Computed values

bare Al(111) following oxygen adsorption, 4.8 × 10¹⁴ cm⁻² O added, in-plane supercell area: 0.83 nm2 | r2SCAN+rVV10 (remark: this method missed its lab check on level shifts) | work function 4.17 eV | change in work function from the unmodified surface -0.02 eV
MoP (P-6m2), unsupported (10-10) film with a thickness of 0.84 nm, made, non-symmetric slab, 6 layers of atoms, phosphorus-terminated upper face decorated with ordered chlorine adatoms at an areal density of 9.7 nm⁻² | DFT-r2SCAN (remark: this method missed its lab check on elements' work functions) | work function (mean of the top and bottom faces) 4.55 eV
Ni(111) with an adatom, 1.30 nm² cell | r2SCAN+rVV10 | work function 4.60 eV
W (Im-3m), unsupported (110) film with a thickness of 2.24 nm, made, thickness of 10 atomic planes | DFT-r2SCAN (remark: this method missed its lab check on elements' work functions) | work function 4.85 eV
one Ir atom on free-standing monolayer 1H-TaS2 with two S vacancies, one in each face and as close as they can be, where it lands, in a periodic sheet of 46 atoms | rev-vdW-DF2 | work function (on the atom's side) 5.84 eV
pseudomorphic Ti overlayer on Pd(110), 3 ML coverage | r2SCAN+rVV10 (remark: the program warned about an electronic state; the slab's magnetism may be an artefact) | work function 3.41 eV | shortest distance from the first layer to substrate Pd 2.61 Å | Bader charge per atom of the first layer 1.04 e | magnitude of the top layer's Hirshfeld spin moment per atom 0.27 μB | top layer's d-band centre relative to the Fermi level 1.21 eV
an adlayer of Cp on Si-terminated CoSi2(111), 1.12 nm² cell | rev-vdW-DF2 | work function (0.9 per nm²) 4.47 eV | mean Bader charge per adsorbate (0.9 per nm²) -0.67 e | work function (1.8 per nm²) 4.09 eV | mean Bader charge per adsorbate (1.8 per nm²) -0.74 e | work function (2.7 per nm²) 3.95 eV | mean Bader charge per adsorbate (2.7 per nm²) -0.94 e
bare Cu(100) following nitrogen adsorption, 15.8 × 10¹⁴ cm⁻² N added, in-plane supercell area: 1.01 nm2 | rev-vdW-DF2//r2SCAN+rVV10 (remark: a rebuilt layer, which a real surface needn't reach; r2SCAN+rVV10 missed its lab check on level shifts) | work function 5.00 eV | change in work function from the unmodified surface 0.25 eV
adsorbed (CH3)3CN on the Si-terminated (112) surface of tetragonal WSi2, periodic surface cell of 1.24 square nanometres | rev-vdW-DF2 | work function (3.2 per nm²) 3.14 eV | mean Bader charge per adsorbate (3.2 per nm²) -1.46 e | work function (4.0 per nm²) 3.38 eV | mean Bader charge per adsorbate (4.0 per nm²) -1.42 e
layer of C adatoms on the (100) surface of TiN with mixed N-Ti termination, periodic surface cell of 1.07 square nanometres | rev-vdW-DF2 | work function (0.9 per nm²) 3.68 eV | mean Bader charge per adsorbate (0.9 per nm²) -0.16 e | work function (3.7 per nm²) 4.98 eV | mean Bader charge per adsorbate (3.7 per nm²) -0.30 e
layer of OH adsorbed on the silicon-terminated (10-11) face of hexagonal-phase MoSi2, periodic surface cell of 1.07 square nanometres | rev-vdW-DF2 (remark: lies above a mixture of thinner and denser layers in rev-vdW-DF2) | work function (5.6 per nm²) 4.08 eV | mean Bader charge per adsorbate (5.6 per nm²) -0.81 e
NH adsorbed on Al/Sc-terminated Al3Sc(111), periodic surface cell of 1.16 square nanometres | rev-vdW-DF2 (remark: the surface itself rearranges) | work function (13.8 per nm²) 2.36 eV | mean Bader charge per adsorbate (13.8 per nm²) -1.62 e
an adlayer of CO on Si-terminated NbSi2(10-12), 1.53 nm² cell | rev-vdW-DF2 | work function (9.8 per nm²) 5.49 eV | mean Bader charge per adsorbate (9.8 per nm²) -0.86 e | work function (11.7 per nm²) 5.61 eV | mean Bader charge per adsorbate (11.7 per nm²) -0.54 e
TiSi2 (Fddd), freestanding 1.21-nm-diameter nanowire oriented along the [100] direction, bulk lattice parameters ordered a < b < c, periodic unit Ti13Si26 with 39 atoms | RPBE on rescaled r2SCAN geometries (remark: this method missed its lab check on elements' work functions; partly reconstructed from the ideal cut) | work function 4.05 eV
bare Ru(0001) following chlorine adsorption, 11.9 × 10¹⁴ cm⁻² Cl added, in-plane supercell area: 0.76 nm2 | r2SCAN+rVV10 (remark: this method missed its lab check on level shifts) | work function 5.82 eV | change in work function from the unmodified surface 0.74 eV
pseudomorphic Cu overlayer on Pd(111), 2 ML coverage | r2SCAN+rVV10 (remark: the program warned about an electronic state; the slab's magnetism may be an artefact) | work function 4.54 eV | shortest distance from the first layer to substrate Pd 2.60 Å | Bader charge per atom of the first layer 0.15 e | magnitude of the top layer's Hirshfeld spin moment per atom 0.00 μB | top layer's d-band centre relative to the Fermi level -2.29 eV
atomic N adsorbed on Ni-terminated δ-Ni2Si(100) (axes b < a < c), periodic surface cell of 1.05 square nanometres | rev-vdW-DF2 (remark: the surface itself rearranges) | work function (5.7 per nm²) 5.24 eV | mean Bader charge per adsorbate (5.7 per nm²) -1.59 e
initially bare NiSi(010), in the setting Pnma, whose b is the shortest axis, after adsorbing 10.6 H per nm², 1.13 nm² cell | RPBE//r2SCAN+rVV10 (remark: a rebuilt layer, which a real surface needn't reach; the starting surface has a lower form) | work function 4.63 eV | change in work function from the unmodified surface 0.09 eV
Ag (Fm-3m), freestanding 1.31-nm-diameter nanowire oriented along the [100] direction, 32 atoms/cell | DFT-r2SCAN (remark: this method missed its lab check on elements' work functions) | work function 4.13 eV
coherent epitaxial Al layer on the clean θ-TaN(0001) surface with Ta as the outermost substrate layer, coverage of 1 monolayer | r2SCAN+rVV10 (remark: the slab's magnetism may be an artefact) | work function 4.20 eV | shortest distance from the first layer to substrate Ta 2.84 Å | Bader charge per atom of the first layer 0.00 e | magnitude of the top layer's Hirshfeld spin moment per atom 0.21 μB
adlayer of NiCp on Al/Ni-terminated NiAl(110), periodic surface cell of 0.94 square nanometres | rev-vdW-DF2 | work function (4.3 per nm²) 4.15 eV | mean Bader charge per adsorbate (4.3 per nm²) -0.62 e
pseudomorphic Cu overlayer on Fe(100), coverage of 1 monolayer | r2SCAN+rVV10 | work function 4.63 eV | shortest distance from the first layer to substrate Fe 2.48 Å | Bader charge per atom of the first layer -0.19 e | magnitude of the top layer's Hirshfeld spin moment per atom 0.05 μB | top layer's d-band centre relative to the Fermi level -2.65 eV
bare Pt(111) following oxygen adsorption, 30.0 × 10¹⁴ cm⁻² O added, in-plane supercell area: 0.80 nm2 | rev-vdW-DF2//r2SCAN+rVV10 (remark: a rebuilt layer, which a real surface needn't reach; r2SCAN+rVV10 missed its lab check on level shifts; r2SCAN+rVV10's magnetism here may be an artefact) | work function 5.97 eV | change in work function from the unmodified surface 0.05 eV
Co(0001) (clean surface), full inhibitor layer of acetic acid (bound by AcOH → C2H3O2* + ½ H2), 1.47 nm² surface unit cell, packing density 6.8 molecules/nm² | r2SCAN+rVV10 | work function 2.88 eV